{"formula": "a free-standing (101) film of 5 cation layers cut from tetragonal (P42/nmc) ZrO2", "case": "indexed on a 3.6 × 3.6 × 5.2 Å cell, with 5 H2O taken up on each face per 45 Å² cell", "xc": "r2SCAN+rVV10", "remark": "not checked against measurements; some molecules are loosely bound and turn easily; sensitive to the arrangement of H", "average bond length of OH bonded to 3 cations on the surface with the higher vacuum level [Å]": 2.36, "average Bader charge of OH bridging 3 cations on the termination with the higher vacuum level [e]": -0.72, "mean Bader charge of H2O bound to no cations (at the face with the higher vacuum level) [e]": -0.01, "mean d(cation–H2O) for H2O bonded to 1 cation on the face with higher E_vac [Å]": 2.47, "average Bader charge of H2O bonded to 1 cation on the surface with the higher vacuum level [e]": -0.02}